Computed values

beta-tetraphosphorus pentasulfide | LAK (remark: doubtful) | m_e* 0.89 mₑ
niobium platinum sulfide NbPtS₄ [P2/m] | PBE+D3(BJ) | formation energy -0.64 eV per atom
aluminum gallium nitride Al₄GaN₅ [R3m] | DFT-PBEsol | m_e* 0.38 mₑ
magnesium zinc sulfide MgZn₂S₃ [Cc], sheared by +1.8% between the [001] and [010] axes | DFT-PBEsol | m_h* (harmonic average over directions) 0.475 mₑ
Ga₅PSb₄ [P4/mmm], at 3 GPa | DFT-r2SCAN | atomic volume 20.6 A^3/atom
hcp Mg [P63/mmc] | LAK | density of states within about 0.2 eV of the Fermi energy 0.334 states/eV per atom
Nb₄AlSiC₂ [Pm], at 20 GPa | DFT-PBE | density of states within about 0.2 eV of the Fermi energy 0.385 states/eV per atom
B2 cobalt monoaluminide | AM05 | atomic volume 11.3 A^3/atom
zirconium disulphide, freestanding sheet, +1% uniaxial strain along the shortest lattice vector | GFN1-xTB (tight binding) | E_strained − E_unstrained 0.592 meV per atom | uniaxial stress (tension positive) 0.457 N/m
Zn₂SeTe [P3m1], (112̄0) plane strained biaxially by -0.5% | PBE+D3 | E_strained − E_unstrained 0.587 meV per atom | mean in-plane stress σ_∥ (positive = tensile) -0.416 GPa
SnSi3O8 [C2] | rigid-ion Morse (force field) | atomic volume 14.8 A^3/atom
cadmium mercury telluride CdHg₂Te₃ [C2], +1.5% [100] uniaxial strain | PBE+D3(BJ) (remark: doubtful) | m_h* (harmonic average over directions) 0.562 mₑ
cubic LaAlO3 [Pm-3m], -4.5% uniaxial strain along [111] | DFT-PBEsol | lattice parameter a 3.750 angstrom | volumetric mass density 6.749 g/cm^3 | nearest-neighbor distance averaged over all atoms 2.021 angstrom | minimum first-shell coordination distance d_min of Al 1.875 angstrom | maximum distance from Al to its first-shell neighbors 1.875 angstrom | average transverse strain 0.988 % [measured: unstrained LaAlO3 (cubic perovskite, Pm-3m): a = 3.791 Å; unstrained LaAlO3 (pseudocubic perovskite, R-3c): density = 6.51 g/cm³ (single crystal, 298 K)]
Co4Al3Si [R3], -0.8% biaxial strain in the (0001) plane | SevenNet-l3i5 (machine-learned potential) | atomic volume 11.8 A^3/atom
orthorhombic PtSi [Pnma] | DFT-PBEsol | volumetric mass density 12.44 g/cm^3 | nearest-neighbor distance averaged over all atoms 2.421 angstrom | lattice parameter a 5.585 angstrom | unit-cell edge length b 3.607 angstrom | c-axis length 5.913 angstrom | average of the 10 shortest interatomic distances from the Pt site 2.666 angstrom [measured: density = 12.4 g/cm³ (MnP type), a = 5.93 Å (oP8, on the paper's own axes)]
sodium iron niobium oxide NaFeNb₂O₆ [P4/mmm], at 10 GPa | DFT-PBE | magnetic moment per atom 0.32 μB per atom